- amorphous HfO2 with 6.7 OH per nm², reaction [C4H9S]* + GaMe3 → Me* + [C4H9S]GaMe2 (GaMe3 = trimethylgallium) at a full inhibitor layer of butanethiol (bound by BuSH + OH* → C4H9S* + H2O; 3.3 per nm²), 1.19 nm² cell, gas at 10 Pa: transition-state theory on rev-vdW-DF2//r2SCAN+rVV10 (remark: not checked against measurements; from a constrained structure, not a true saddle; one patch of a glass that a learned potential made; the products lie above the transition state; with estimated vibrations) log10 of the rate constant of the reaction from the adsorbed state in s⁻¹ (250 °C) 1.2